* MgLaRhSi2 (I-4m2), (100) surface, 4.1 Å film: HISS electronic density of states near the Fermi level (within about 0.2 eV) 0.522 states/eV per atom
* Ti3MoGa2 intermetallic (P4/mmm, #123), (1 1 0) facet, 4.5 Å thick: HSE06 electronic density of states near the Fermi level (within about 0.2 eV) 0.836 states/eV per atom
* CoNi4 intermetallic (I4/m, #87), (1 0 1) facet, 8.8 Å thick: PBEsol electronic density of states near the Fermi level (within about 0.2 eV) 1.481 states/eV per atom, spin polarisation of the electronic states near the Fermi level -77.60 %, maximum site-projected spin moment 1.817 μB
* Mg2Y3Sc intermetallic (P4/mmm, #123), (1 0 1) facet, 7.0 Å thick: r2SCAN+SOC electronic density of states near the Fermi level (within about 0.2 eV) 1.470 states/eV per atom
* NbMo4 intermetallic (I4/m, #87): PBEsol electronic density of states near the Fermi level (within about 0.2 eV) 0.529 states/eV per atom, GH 116.9 GPa, E_VRH 305.1 GPa, elastic tensor component C11 430.0 GPa, elastic tensor component C12 197.4 GPa, elastic tensor component C13 156.0 GPa
* (1 0 0)-oriented α-Sr2VO4 surface (I4/mmm, #139), 7.6 Å thick: PBEsol electronic density of states near the Fermi level (within about 0.2 eV) 0.280 states/eV per atom, spin polarisation of the electronic states near the Fermi level 70.09 %, maximum site-projected spin moment 0.890 μB
* Hf2PdCu2 intermetallic (P4/mbm, #127), (1 0 0) facet, 13.6 Å thick: r2SCAN electronic density of states near the Fermi level (within about 0.2 eV) 0.782 states/eV per atom
* Ta2NbC3 (tantalum niobium carbide) (P-3m1, #164): PBEsol electronic density of states near the Fermi level (within about 0.2 eV) 0.318 states/eV per atom
* CuNb2Se6 (C2/m): rVV10 electronic density of states near the Fermi level (within about 0.2 eV) 0.388 states/eV per atom, GH 16.22 GPa, E_VRH 42.81 GPa, Hill-averaged Poisson ratio 0.320
* Ca2Pd6Sb3 (calcium palladium antimonide) (P-62m, #189), (10-10) facet, 19.7 Å thick: HSE06 (remark: doubtful) electronic density of states near the Fermi level (within about 0.2 eV) 0.259 states/eV per atom
* SrScSn (P4/nmm), (100) surface, 7.2 Å film: PBEsol electronic density of states near the Fermi level (within about 0.2 eV) 1.493 states/eV per atom
* RhCo2Pt intermetallic, slab model of the (100) surface, ca. 7 Å thick, outermost cobalt exchanged for aluminum: HISS electronic density of states near the Fermi level (within about 0.2 eV) 0.357 states/eV per atom, spin polarisation of the electronic states near the Fermi level -8.13 %, maximum site-projected spin moment 2.105 μB
* FeB-type TiB: LDA electronic density of states near the Fermi level (within about 0.2 eV) 0.522 states/eV per atom
* (11-20)-oriented Zr4AlC2Sb surface (P-6m2, #187), 8.3 Å thick: r2SCAN+SOC electronic density of states near the Fermi level (within about 0.2 eV) 0.462 states/eV per atom
* CoCuSn4 intermetallic, slab model of the (11-20) surface, film thickness ~9 Å, {110}-oriented with respect to the parent cubic axes, In in place of the outermost Sn: PBEsol electronic density of states near the Fermi level (within about 0.2 eV) 0.571 states/eV per atom
* Ir2Co4Pt intermetallic (Imm2, #44): r2SCAN electronic density of states near the Fermi level (within about 0.2 eV) 1.164 states/eV per atom, spin polarisation of the electronic states near the Fermi level -33.08 %, maximum site-projected spin moment 2.016 μB
* Pt5Cu4 intermetallic (I4/mmm, #139), (1 0 0) facet, 12.1 Å thick: HSE06 electronic density of states near the Fermi level (within about 0.2 eV) 0.491 states/eV per atom
* Co2Pt4Ni3 (C2/m), (001) surface, 12.8 Å film: r2SCAN electronic density of states near the Fermi level (within about 0.2 eV) 0.745 states/eV per atom, spin polarisation of the electronic states near the Fermi level -62.69 %, maximum site-projected spin moment 2.164 μB
* Hf2NbC3 (hafnium niobium carbide) (I4/mmm, #139), (0 0 1) facet, 20.4 Å thick: MVS electronic density of states near the Fermi level (within about 0.2 eV) 0.195 states/eV per atom
* NiTa2S6 (nickel tantalum sulfide) (C2/m, #12), ultrathin sheet, 1-layer-thick film: rVV10 electronic density of states near the Fermi level (within about 0.2 eV) 0.174 states/eV per atom
* Ti2Fe3Pt4 (C2/m): HSE06 electronic density of states near the Fermi level (within about 0.2 eV) 0.322 states/eV per atom, spin polarisation of the electronic states near the Fermi level -1.87 %, maximum site-projected spin moment 3.379 μB
* Ta2WAl intermetallic (P4/mmm, #123), (1 1 0) facet, 4.7 Å thick: vdW-DF3-opt2 electronic density of states near the Fermi level (within about 0.2 eV) 0.895 states/eV per atom
* YbAu2 intermetallic (I4/mmm, #139): LDA electronic density of states near the Fermi level (within about 0.2 eV) 0.329 states/eV per atom, ⟨vF⟩ 7.156 10⁵ m/s
* θ-CuGa2 (P4/mmm, #123): WC electronic density of states near the Fermi level (within about 0.2 eV) 0.256 states/eV per atom, ⟨vF⟩ 11.23 10⁵ m/s
* CoNi2Al4 intermetallic (C2/m, #12), (0 0 1) facet, 12.4 Å thick: PBEsol electronic density of states near the Fermi level (within about 0.2 eV) 0.593 states/eV per atom
* Mg2Ni3In intermetallic (P63/mmc, #194), (11-20) facet, 7.6 Å thick: PBEsol electronic density of states near the Fermi level (within about 0.2 eV) 0.662 states/eV per atom
* TiTaMo2 (P4mm), (110) surface, 4.4 Å film: r2SCAN+SOC electronic density of states near the Fermi level (within about 0.2 eV) 1.478 states/eV per atom
* FeCoPt4Ni2 intermetallic (I4/mmm, #139), (1 0 0) facet, 9.5 Å thick: r2SCAN electronic density of states near the Fermi level (within about 0.2 eV) 0.896 states/eV per atom, spin polarisation of the electronic states near the Fermi level -60.34 %, maximum site-projected spin moment 3.464 μB
* Sr2CaMg3 intermetallic (P4/mmm, #123), (1 1 0) facet, 11.5 Å thick: LDA electronic density of states near the Fermi level (within about 0.2 eV) 0.988 states/eV per atom
* (3 1 1)-oriented Cu3Au-type TiIr3 surface, 5.8 Å thick: HSE06 electronic density of states near the Fermi level (within about 0.2 eV) 0.432 states/eV per atom
* MgCu3Ga2 intermetallic (P63/mmc, #194), (10-10) facet, 10.8 Å thick: HSE06 electronic density of states near the Fermi level (within about 0.2 eV) 0.229 states/eV per atom
* CaZn2Al2 intermetallic (P4/nmm, #129), (1 1 0) facet, 6.2 Å thick: OFR2 (remark: doubtful) electronic density of states near the Fermi level (within about 0.2 eV) 0.527 states/eV per atom